Calculated properties

an O vacancy with 2 N in place of 2 O beside it near the interface of amorphous Al2O3 on β-Ga2O3(-201) (interface 1, 1.1 Å deep in β-Ga2O3) was studied in r2SCAN (remark: one site in one model; involves a charge at which two N have bonded as N2 or its anion; the defect moves or rebonds away from this site; includes a wider rearrangement of the stack; a broken-symmetry spin state; the same calculation in HSE06 missed its lab check), where its transition level above valence band of β-Ga2O3 (+6/+2) equals 0.84 eV and its transition level above valence band of β-Ga2O3 (+4/+2) equals 0.78 eV.